formula & space group & system & theory & remark & result \\
\hline
GaMo₄GeC₂ & P6̄m2 & - & vdW-DF3-opt1 & - & density of states within about 0.2 eV of the Fermi level 0.542 states/eV per atom \\
Ge₃As₂P & C2/m & - & HSE06+D3(BJ) & - & mean electron mass 0.38 m_e \\
Ti₂PbSrO₆ & C2/m & neutral Ti-on-Sr antisite, calculated in a cell of 40 atoms & PBEsol & doubtful: it relaxed to a cell whose proportions differ from the given one's by over 8% & net spin moment of the cell 0.776 μB; largest spin moment on one atom 0.183 μB \\
Mo2CoB2 & Immm & (100) surface, 7.9 Å film & HSE06 & doubtful: the cells may differ in a second way, such as a distortion that only some of them made, so their differences needn't come from the stated change & density of states within about 0.2 eV of the Fermi level 0.491 states/eV per atom \\
Sr3SSe2 & P-3m1 & (11-20) surface, 6.5 Å film & r2SCAN & - & ionization energy 3.91 eV \\
FeTi₃ & Cmcm & neutral Ti monovacancy (14-fold site), Fe-rich environment, 24 atoms per supercell & PBEsol & - & defect formation energy 2.39 eV \\
D03 GaFe₃ & - & - & AM05 & doubtful: the average over energy may be far from the value at the Fermi level itself, and can even change the other way & density of states within about 0.4 eV of the Fermi level 0.985 states/eV per atom; spin polarisation near the Fermi level -28.27 % \\
Al₂In₃P₄As & Imm2 & (010) face, 8.1 Å slab & PBEsol & - & surface energy 0.76 J/m2 \\
Al₄Cu₂Ir₂Ru & I4̄m2 & (100) face, 4.0 Å slab & r2SCAN & - & electron affinity 4.37 eV \\
Ga2Te5 & I4/m & Ta substituting for Ga, 1 in 8 & r2SCAN & - & net spin moment of the cell 1.999 μB; largest spin moment on one atom 1.156 μB \\
Mo₃Ti₅ & P4/mmm & (110) face, 11.2 Å slab & LDA & - & density of states within about 0.2 eV of the Fermi level 1.424 states/eV per atom \\
Ta4SiSe8 & F-43m & (001) surface, 15.5 Å film & LDA & - & work function 4.42 eV \\
Al₃Zn₆Sr₃SiGe₂ & C2 & - & vdW-DF-cx & doubtful: it includes the strain energy of another functional's geometry & energy of mixing from SrZn2AlSi and SrZn2AlGe in the Imm2 structure 0.626 meV/atom \\
SnEuF₇ & P2₁ & - & SOGGA & doubtful: it includes the strain energy of another functional's geometry & energy of formation -3.01 eV/atom \\
Sn₂Pb₃S₃Se₂ & Cm & neutral Se monovacancy (next to 6 Pb), calculated in a cell of 30 atoms & B3PW91 & - & calculated widest gap near the Fermi level 0.960 eV; calculated gap between filled and empty levels 0.960 eV \\
ZnPd₆La₂ & P3̄m1 & (101̄1) face, 7.6 Å slab & LDA & doubtful: it includes the strain energy of another functional's geometry & surface energy 1.43 J/m2 \\
IrGeP & Pmn2₁ & neutral Ge-on-P antisite, 24-site supercell, all Δμ = 0 relative to the elemental phases & PBEsol & - & defect formation energy 1.11 eV \\
Pd₂LuSi₂ & I4/mmm & neutral Si monovacancy, calculated in a cell of 25 atoms & OFR2 & - & density of states within about 0.4 eV of the Fermi level 0.497 states/eV per atom \\
InPd₂S₃ & P3̄m1 & - & r²SCAN+SOC & - & density of states within about 0.4 eV of the Fermi level 0.426 states/eV per atom \\
Pd₆NbCa & P4/mmm & neutral Pd monovacancy (next to 4 Nb and 8 Pd), 32-site supercell, all Δμ = 0 relative to the elemental phases & PET-MAD-S 1.6 (machine-learned potential) & - & defect formation energy 2.15 eV \\
Zn₂CdMgS₄ & P3m1 & - & PBEsol & - & bulk modulus 67 GPa \\
SnCaSrO₄ & Cmcm & - & PBEsol0 & doubtful: it includes the strain energy of another functional's geometry & energy of mixing from Sr2SnO4 and Ca2SnO4 in the I4/mmm structure 9.796 meV/atom \\
InScS₂ & - & (112̄0) slab, ~7 Å thick, indexed on the ordered crystal's axes, outermost S replaced by Te & r2SCAN & - & electron affinity 3.85 eV \\
CuLaMgAs₂ & P3m1 & - & HSE06 & - & hole mass (harmonic mean over directions) 0.283 m_e \\
Ti3Pt3GeSi2 & Imm2 & V substituting for Ti (site 1 of 2), 1 in 12 & r2SCAN & - & lattice constant a 4.169 Å; lattice constant b 12.51 Å; lattice constant c 5.875 Å; mean distance from the doped site to its 4 nearest neighbours 2.536 Å; change in volume per atom -0.222 % \\
Ni₆Pd₂Fe & C2/m & (100) face, 10.2 Å slab & rev-vdW-DF2 & - & work function 4.82 eV \\
Sn₂Ag₃AuNi₆ & P3m1 & - & PBEsol & - & energy of formation 0.03 eV/atom \\
Bi₂NbCaO₈ & Cmmm & - & HSE06 & doubtful: it includes the strain energy of another functional's geometry & energy of formation -1.72 eV/atom \\
Pd₂SrSb & Pnma & (001) face, 9.5 Å slab & r²SCAN+SOC & - & density of states within about 0.2 eV of the Fermi level 0.440 states/eV per atom \\
In₇P₆As & R3m & S atom occupying a P lattice site (site 6 of 6), dopant: S, 5.56% & HSE06 & - & calculated widest gap near the Fermi level 0.710 eV; calculated gap between filled and empty levels 0.000 eV \\
hcp Al & P63/mmc & - & rev-vdW-DF2 & - & density of states within about 0.2 eV of the Fermi level 0.407 states/eV per atom; mean Fermi velocity 15.04 10⁵ m/s \\
Mg4NiO5 & C2/m & - & vdW-DF-cx & - & largest spin moment on one atom 1.536 μB \\